First-principles data

According to rev-vdW-DF2, an ordered monolayer of the amine C10H6F17N (R-NH2 → RNH2*, R = 1H,1H,2H,2H-perfluorodecyl) on adsorbate-free Ni(111) surface (coverage 2.75 molecules nm⁻², 1 per surface cell) (remark: not checked against measurements) has a grafting energy per molecule from the vapour onto the ungrafted surface (favourable when negative) of -1.72 eV, a reaction energy per unit area relative to the uncoated surface and gas-phase molecules (negative = favorable) of -4.7 eV/nm² and a surface work function prior to functionalisation of 5.36 eV.
According to r2SCAN+rVV10 on rev-vdW-DF2 geometries, an ordered monolayer of the carboxylic acid C3H6O2 (R-COOH → RCOO* + H*, R = ethyl, H* on a surface anion) on rutile SnO2, clean (110) surface (coverage 4.66 molecules nm⁻², 2 per surface cell) (remark: not checked against measurements; sensitive to the slab's thickness; not every molecule is bonded to the surface; protons moved, so the layer isn't quite the equation's product) has a grafting energy per molecule from the vapour onto the ungrafted surface (favourable when negative) of -2.17 eV.
At the r2SCAN+rVV10 on rev-vdW-DF2 geometries level, an ordered monolayer of the thiol C12H23F3S (R-SH → RS* + ½ H2, R = 12,12,12-trifluorododecyl) on bare Rh(111) (4.02 molecules per nm², 1 per cell) (remark: not checked against measurements) shows a grafting energy per molecule from the vapour onto the ungrafted surface (favourable when negative) of -3.28 eV and a surface work function prior to functionalisation of 5.24 eV.
According to rev-vdW-DF2, an ordered monolayer of the thiol C6HF5S (R-SH → RS* + ½ H2, R = pentafluorophenyl) on clean RuAl(110) (coverage 2.66 molecules nm⁻², 1 per surface cell) (remark: not checked against measurements; r2SCAN+rVV10's magnetism here may be an artefact; a packing with broken molecules is lower, so the layer may not last) has a grafting energy per molecule from the vapour onto the ungrafted surface (favourable when negative) of -2.31 eV and a reaction energy per unit area relative to the uncoated surface and gas-phase molecules (negative = favorable) of -6.1 eV/nm².
According to BEEF-vdW on rev-vdW-DF2 geometries, an ordered monolayer of the amine C10H6F17N (R-NH2 → RNH2*, R = 1H,1H,2H,2H-perfluorodecyl) on bare Cu(110) (3.19 molecules per nm², 2 per cell) (remark: not checked against measurements; a thicker slab binds a little more weakly) has a grafting energy per molecule from the vapour onto the ungrafted surface (favourable when negative) of -1.38 eV.
At the optB88-vdW on rev-vdW-DF2 geometries level, an ordered monolayer of the alcohol C4H10O (R-OH → RO* + H*, R = butyl, H* on a surface anion) on bare (-111) surface of the monoclinic polymorph of ZrO2 (coverage 4.51 molecules nm⁻², 2 per surface cell) (remark: not checked against measurements; protons moved, so the layer isn't quite the equation's product) shows a grafting energy per molecule from the vapour onto the ungrafted surface (favourable when negative) of -1.70 eV.
At the optB88-vdW on rev-vdW-DF2 geometries level, an ordered monolayer of the phosphonic acid C4H11O3P (R-PO(OH)2 → RPO3H* + ½ H2, R = butyl) on bare θ-TaN(0001), ending in Ta (coverage 3.84 molecules nm⁻², 2 per surface cell) (remark: not checked against measurements; the uncoated surface has a lower, rebuilt form; a head's P has sunk onto the metal, so it's no plain phosphonate; a proton has passed between the heads, so the equation gives their average form) shows a grafting energy per molecule from the vapour onto the ungrafted surface (favourable when negative) of -3.80 eV.
According to rev-vdW-DF2, an ordered monolayer of the carboxylic acid C19H38O2 (R-COOH → RCOO* + ½ H2, R = octadecyl) on adsorbate-free Ru(0001) surface (coverage 3.97 molecules nm⁻², 1 per surface cell) (remark: not checked against measurements) has a grafting energy per molecule from the vapour onto the ungrafted surface (favourable when negative) of -2.77 eV, a reaction energy per unit area relative to the uncoated surface and gas-phase molecules (negative = favorable) of -11.0 eV/nm² and a surface work function prior to functionalisation of 5.37 eV.
At the r2SCAN+rVV10 on rev-vdW-DF2 geometries level, an ordered monolayer of the carboxylic acid C11H5F17O2 (R-COOH → RCOO* + H*, R = 1H,1H,2H,2H-perfluorodecyl, H* on a surface anion) on rutile GeO2, clean (110) surface (coverage 2.8 molecules nm⁻², 1 per surface cell) (remark: not checked against measurements; sensitive to the slab's thickness) shows a grafting energy per molecule from the vapour onto the ungrafted surface (favourable when negative) of -3.30 eV.
According to BEEF-vdW on rev-vdW-DF2 geometries, an ordered monolayer of the carboxylic acid C19H38O2 (R-COOH → RCOO* + H*, R = octadecyl, H* on a surface anion) on bare tetragonal SrTiO3(001), SrO-ended (coverage 4.95 molecules nm⁻², 3 per surface cell) (remark: not checked against measurements) has a grafting energy per molecule from the vapour onto the ungrafted surface (favourable when negative) of -2.97 eV.
According to rev-vdW-DF2, an ordered monolayer of the sulfonic acid C8H18O3S (R-SO3H → RSO3* + ½ H2, R = octyl) on adsorbate-free Pt(111) surface (coverage 4.28 molecules nm⁻², 2 per surface cell) (remark: not checked against measurements; includes a rearrangement of the surface) has a grafting energy per molecule from the vapour onto the ungrafted surface (favourable when negative) of -1.08 eV and a reaction energy per unit area relative to the uncoated surface and gas-phase molecules (negative = favorable) of -4.6 eV/nm².
According to BEEF-vdW on rev-vdW-DF2 geometries, an ordered monolayer of the silanetriol C4H12O3Si (O-H* + R-Si(OH)3 → O-Si(OH)2R* + H2O, R = butyl) on hydroxylated wurtzite ZnO(0001), with 5.6 bridging OH per nm² (coverage 3.7 molecules nm⁻², 2 per surface cell) (remark: not checked against measurements; the polar slab has an unscreened field; the silanes aren't cross-linked; protons moved, so the layer isn't quite the equation's product; includes a rearrangement of the surface) has a grafting energy per molecule from the vapour onto the ungrafted surface (favourable when negative) of -1.34 eV.